Calculated properties

1. cubic boron phosphide, point defect Sn<sub>B</sub>, in the growth that favours it most, with chemical potentials relative to the elements of 0 eV for Sn and -0.86 eV for B: r2SCAN with HSE06 band edges + a hydrogenic model with r2SCAN's band mass (remark: not converged with the cell's size; not checked against measurements) formation energy E<sub>f</sub> of the defect with charge 0 for a Fermi level at the top of the valence band 5.04 eV
2. α-quartz GeO2 (P3121), interstitial W, in the growth that favours it most, with chemical potentials relative to the elements of -1.38 eV for W: r2SCAN with HSE06 band edges (remark: a lower state may be missing; an unsure finite-size correction; not checked against measurements) formation energy E<sub>f</sub> of the defect with charge +4 for a Fermi level at the top of the valence band -7.23 eV, formation energy E<sub>f</sub> of the defect with charge +3 for a Fermi level at the top of the valence band -5.05 eV